formula	symmetry	case	theory	remark	result
ordered Sn$_{0.125}$Ge$_{0.625}$Si$_{0.25}$	R3m	-1.5% biaxial strain in the (0001) plane	GFN1-xTB (tight binding)	-	atomic volume 24.2 Å³ per atom
Zn$_{2}$PCl	P3m1	-	PET-OMat-S (machine-learned potential)	without LO-TO splitting	highest phonon wavenumber at q = 0 (without LO–TO splitting) 350 cm^-1
Al3P2As	P3m1	-1.6% biaxial strain in the (0001) plane	GW (G0W0@LDA)	-	calculated direct gap E$_{g}$,dir 3.005 eV
ZnCu$_{3}$	R$\bar{3}$m	-	DFT-LDA	-	lattice parameter a 2.541 Å; cell length c 24.56 Å; crystallographic density D$_{x}$ 9.283 g/cc; average nearest-neighbor distance 2.500 Å